First-principles data

PBEsol run on monoclinic MgCd₃Zn₂Se₆ (Cm), As_Se (site 4 of 6), 1 in 18 (remark: doubtful: the moment doesn't fit the electron count, so bands are partly filled on this k-mesh) finished: total spin magnetic moment of the cell = 0.505 Bohr magnetons, maximum local spin moment = 0.108 Bohr magnetons
r2SCAN run on SrLa2RuO6 (R-3), neutral O vacancy, 30-atom cell finished: total spin magnetic moment of the cell = 6 Bohr magnetons, maximum local spin moment = 1.407 Bohr magnetons
r2SCAN run on GaP, Se_Ga, 3.7% Se (remark: doubtful) finished: total spin magnetic moment of the cell = 0.491 Bohr magnetons, maximum local spin moment = 0.098 Bohr magnetons
PBEsol run on cubic HfV₂O₇ (Pa3̄), Ge_V, 1 in 8 finished: total spin magnetic moment of the cell = 1 Bohr magnetons, maximum local spin moment = 0.087 Bohr magnetons
r2SCAN+rVV10 run on wurtzite ZnSe (P63mc), Pt substituting for Zn, 1 in 18 finished: total spin magnetic moment of the cell = 2 Bohr magnetons, maximum local spin moment = 0.869 Bohr magnetons
AM05 run on MgO (Fm-3m), As substituting for Mg, 1 in 27 finished: total spin magnetic moment of the cell = 1 Bohr magnetons, maximum local spin moment = 0.436 Bohr magnetons
r2SCAN run on Mg2HgZn5S8 (P3m1), neutral Zn vacancy (site 3 of 5), 64-atom cell (remark: doubtful) finished: total spin magnetic moment of the cell = 0.233 Bohr magnetons, maximum local spin moment = 0.224 Bohr magnetons
r2SCAN+D3(BJ) run on hexagonal In₄Se₃S (P6₃mc), As_S, 1 in 6 (remark: doubtful) finished: total spin magnetic moment of the cell = 0.125 Bohr magnetons, maximum local spin moment = 0.041 Bohr magnetons
optB88-vdW run on NaSr4B3N6 (Im-3m), neutral Sr vacancy, 28-atom cell (remark: doubtful: the moment doesn't fit the electron count, so bands are partly filled on this k-mesh) finished: total spin magnetic moment of the cell = 1.773 Bohr magnetons, maximum local spin moment = 0.119 Bohr magnetons
r2SCAN run on monoclinic HfZr₂TiO₈ (C2/m), F_O (next to 1 Hf and 2 Zr), 1 in 24 (remark: doubtful) finished: total spin magnetic moment of the cell = 1 Bohr magnetons, maximum local spin moment = 0.697 Bohr magnetons
HISS run on tetragonal K₄Ru₂OCl₁₀ (I4/mmm), Ca_K (12-fold site), 25% Ca finished: total spin magnetic moment of the cell = 1 Bohr magnetons, maximum local spin moment = 0.955 Bohr magnetons
WC run on 3R-AgInO₂, Ta_Ag, 1 in 7 finished: total spin magnetic moment of the cell = 2 Bohr magnetons, maximum local spin moment = 1.352 Bohr magnetons